| Compound | Symmetry | Method | Result |
|---|---|---|---|
| FeHf5Te3 | Pnma, #62 | DFT (r2SCAN) | partial DOS of Fe 3d states at E_F per eV and Fe atom 0.52; partial DOS of Hf 5d states at E_F per eV and Hf atom 0.70; partial DOS of Te 5s states at E_F per eV and Te atom 0.007; partial DOS of Te 5p states at E_F per eV and Te atom 0.098 |
| Li2Sr2ZrS5 | C2/m | DFT (r2SCAN) | n-type DOS effective mass 0.87 mₑ; conduction band effective density of states N_c at 300 K 2e+19 per cm³; energy offset of the second conduction band from the first 1.49 eV; effective mass of holes 0.77 mₑ; hole density-of-states effective mass 1.1 mₑ; N_V (300 K) 3.1e+19 per cm³ |
| AgInGeSe4 | I-4, #82 | r2SCAN+rVV10 | effective mass of conduction electrons within the a–b plane 0.17 mₑ; electron effective mass along [001] 0.30 mₑ |
| C14H9CuN6S | Ama2, #40 | r2SCAN+rVV10 | formation energy from the elements 0.06 eV/atom |
| antiperovskite Fe3PtN | - | DFT (r2SCAN) | ħω_p (intraband, unscreened) 3.98 eV; lowest-energy plasmon 9.62 eV; opaque-surface solar absorptance α_sol 46 %; T_lum (film thickness 10 nm) 24 %; average interband ε₂ between 800 and 2500 nm 29 |
| Cu4Zn | C2/m, #12 | DFT (r2SCAN) | closest Cu–Cu contact distance 2.53 angstrom; d_NN(Cu–Zn) 2.56 angstrom |
| half-Heusler LuNiSb | F-43m, #216 | DFT (r2SCAN) | band gap pressure coefficient 4.4 meV/GPa; computed bandgap volume deformation potential α_V -0.47 eV; computed direct band gap deformation potential ∂E_g,dir/∂ln V -2.12 eV; bulk modulus B 105 GPa |
| Cs2NpIr3O12 | R-3m | DFT (r2SCAN) | plasma energy 1.71 eV; RMS Fermi velocity 2.41 ×10⁵ m/s; electrical resistivity times electron MFP 44.7 ×10⁻¹⁶ Ω m²; minimum plasma frequency 0.86 eV; largest principal plasma frequency 2.00 eV; ρλ along the most favorable axis 34.4 ×10⁻¹⁶ Ω m² |